Formula & Case & Functional & Remark & Quadrupole coupling C_Q of ¹⁷O [MHz] \\
\hline
In-Ga-O in the amorphous phase (In:Ga at. ratio 3:1) & O atom (bonded to 4 In at 2.14 to 2.24 Å), defect-free, quenched sample 1 & LAK on r2SCAN geometries & such values missed their lab check; a learned potential made the glass & 2.07 \\